1. the reaction SiHCl3* → SiHCl2* + Cl* on Si-terminated IrSi(011) (axes b < a < c) precovered with 19.1 Ir per nm², 1.57 nm² cell: r²SCAN+rVV10//rev-vdW-DF2 (remark: the same calculation in rev-vdW-DF2 missed its lab check on clean surfaces' barriers; the surface itself rearranges; the saddle is mainly another motion than the bond's breaking) TS energy vs. gas-phase reactant -0.72 eV
2. interstitial H in amorphous In-Si-Zn oxide (In:Si:Zn = 3:1:2), 145-atom sample no. 3: HISS + transition-state theory with r²SCAN prefactors (remark: a learned potential made the glass; the activation energy is too high, to judge by measurements on In-Ga-Zn oxides) log D (base 10, D in cm²/s) for the +1 charge state at 100 °C -17.3, log D (base 10, D in cm²/s) for the +1 charge state at 200 °C -14.1, log D (base 10, D in cm²/s) for the +1 charge state at 300 °C -12.0, log D (base 10, D in cm²/s) for the +1 charge state at 400 °C -10.5
3. Pd atom dissolved interstitially in amorphous Si₃N₄, charge state q = 0, arithmetic mean over cells: r²SCAN+rVV10 on r²SCAN geometries (remark: not checked against measurements; a learned potential made the glass; the guest binds to a flaw of the glass in some cells; the glass settles at the lowest site, which raises the barrier) migration barrier over 10 Å from the lowest-energy site 2.93 eV
4. protonolysis reaction SiF(NH₂)₃(g) + NH₃(g) → Si(NH₂)₄(g) + HF(g): transition-state theory with Eckart tunneling on PBE0-D3(BJ)//ωB97X-D3(BJ) (remark: the same calculation in ωB97M-V missed its lab check on rates; part of the path wasn't followed, so the barrier may be higher) log10 of the bimolecular rate constant in cm³/(molecule·s) at 100 °C (high-pressure limit) -27.2, log10 of the bimolecular rate constant in cm³/(molecule·s) at 200 °C (high-pressure limit) -24.5, log10 of the bimolecular rate constant in cm³/(molecule·s) at 300 °C (high-pressure limit) -22.7, log10 of the bimolecular rate constant in cm³/(molecule·s) at 400 °C (high-pressure limit) -21.4
5. HfSiO4 [I41/amd], Si on Hf's site next to a vacancy of Hf, in its lowest form at each charge: DD-r²SCAN (remark: not checked against measurements) defect relaxation volume for q = 0 4.4 Å³
6. Al1 Sc1 [Pm-3m, no. 221], hafnium-for-aluminum substitution, element-rich limits at μi = μi(pure element) or where a vacancy formation energy reaches zero, other compounds neglected: RPBE on r²SCAN geometries (remark: not checked against measurements) defect formation energy of dissolved Hf, Sc-rich chemical potentials, bulk Hf reference -0.11 eV, defect formation energy of dissolved Hf, Al-rich chemical potentials, bulk Hf reference 0.76 eV
7. cubic diamond (carbon), oxygen–magnesium defect pair (O_C–Mg_C), charge +2, spin 1, about C3v symmetry, nucleus: C with 4 C at 1.48 to 1.55 Å, 1.48 Å from the atom with the most spin, mean of 3 alike: DD-PBE0 on HSE06 geometries ¹³C isotropic hyperfine parameter a_iso -6.96 MHz, dipolar ¹³C hyperfine coupling constant T (A∥ = a_iso + 2T) 1.10 MHz, ∫(ρ↑ − ρ↓) dV over the atom's Voronoi cell 0.005 electrons
8. amorphous In-Ga-Zn oxide (In:Ga:Zn = 1:1:4), O atom (bonded to 1 In, 1 Ga and 1 Zn; 3.72 Å from the defect) at an O vacancy with one H 3.4 Å away (charge -1; as H on metal; the missing O was bonded to 1 Ga and 2 Zn; the metals nearest to the vacant site are Zn at 1.6 Å, Zn at 1.7 Å, Zn at 2.1 Å, Zn at 2.2 Å and Zn at 3.3 Å): HSE06 on r²SCAN geometries (remark: such values missed their lab check; a learned potential made the glass; it may ionize in a larger cell; metals trap two of the electrons, and in HSE06 such forms are almost never as stable as charge +1; includes a lasting rearrangement of the glass) ¹⁷O NMR quadrupolar coupling parameter C_Q 5.15 MHz
9. interstitial O near the interface of amorphous Al2O3 on bixbyite In2O3(001), 0.0 Å into the amorphous Al2O3 from interface 2, bonded to 2 Al + 1 O at charge +2, bonded to 4 In at charge -2: TASK (remark: one site in one model; one charge is only metastable; the glass itself may hold the carrier; not converged with the cell's size; the same calculation in HSE06 missed its lab check) ε(+2/+1) − E_VBM of bixbyite In₂O₃ 0.46 eV
10. α-cristobalite SiO₂(101) surface with 4.9 single silanol groups per nm², band of the antisymmetric In-O stretch of OH bonded to In (one mode per cell) at the reacting site before the step In-O-H* + HfCl4 → In-O-HfCl3* + HCl (earlier: InMe3 binds at O-H and loses Me as CH4, then H2O replaces the grafted group's Me with OH, releasing CH4 (twice)), lateral cell size 1.6 nm²: rev-vdW-DF2 average length of the bonds undergoing the stretching vibration 2.026 angstrom
11. clean Nb(110) surface, etch step NF3(g) → 3 F (each on 3 Nb) + N (on 3 Nb) (NF3 breaking its N-F bond), lateral cell area of 1.23 nm²: rev-vdW-DF2//r²SCAN+rVV10 (remark: not checked against measurements) E_ads before reaction (negative = bound) -0.25 eV, product energy with respect to the separated reactants -14.23 eV
12. H-terminated 4H-SiC(000-1), one H per top C atom, etch step (*Si)3CH + Cl(g) → (*Si)3C• + HCl(g) (Cl• taking H), lateral cell area of 0.98 nm²: r²SCAN+rVV10 (remark: on the hexagonally stacked one of this polytype's two terraces; the gas has taken charge in one state, which semilocal DFT tends to put too low; without the halogen atom's spin-orbit coupling) zero-point vibrational energy correction to the adsorption energy before reaction 0 eV